First-principles data

1. CoPt2Cu3 (space group P3m1): r2SCAN meta-GGA (remark: doubtful: it includes the strain energy of another functional's geometry) E_form -0.05 eV atom⁻¹
2. Ru3ZrC (space group #221): DFT (PBE) E_form -0.36 eV atom⁻¹
3. ordered In0.5Ga0.5Se0.5S0.5 (space group #6), 3 + 3 superlattice: DFT (PBE) (remark: doubtful: it includes the strain energy of another functional's geometry) E_form -0.47 eV atom⁻¹
4. MnFeCo2Ni2 (space group P4mm), 1 + 1 superlattice: r2SCAN+rVV10 (remark: doubtful: it includes the strain energy of another functional's geometry) E_form 0.05 eV atom⁻¹
5. MnPtSe2 (space group Pmma): DFT (PBE) (remark: doubtful: it includes the strain energy of another functional's geometry) E_form -0.13 eV atom⁻¹
6. Sn5PbLaCa (space group #47), 2 + 2 superlattice: DFT (PBEsol) E_form -0.54 eV atom⁻¹
7. Sn2NiCoCu4 (space group #38), 1 + 1 superlattice: SevenNet-0 (machine-learned potential) E_form -0.02 eV atom⁻¹
8. Co2IrPdSi4 (space group #6), 1 + 1 superlattice: PET-OMat-S (machine-learned potential) E_form -0.57 eV atom⁻¹
9. IrAg (space group #123), 1 + 1 superlattice: DFT (PBE) E_form 0.57 eV atom⁻¹
10. SnSi (space group R-3m): DFT (PBE) E_form 0.24 eV atom⁻¹
11. Al4RuCuNbTi (space group #115), 2 + 2 superlattice: DFT (PBEsol) E_form -0.30 eV atom⁻¹
12. ordered Ba0.5Sr0.5ZrO3 (space group #123): DFT (PBE) (remark: doubtful: it includes the strain energy of another functional's geometry) E_form -3.27 eV atom⁻¹
13. NiFe2B3 (space group #63): MACE-MPA-0 (machine-learned potential) E_form -0.31 eV atom⁻¹
14. ordered In0.5Ga0.5Sb (space group #156), 4 + 4 superlattice: SCAN (remark: doubtful: it includes the strain energy of another functional's geometry) E_form -0.13 eV atom⁻¹
15. InTlK2O2Se2 (space group #25), 1 + 1 superlattice: DFT (PBEsol) E_form -0.89 eV atom⁻¹
16. CsSnP (space group P63mc): LAK E_form -0.40 eV atom⁻¹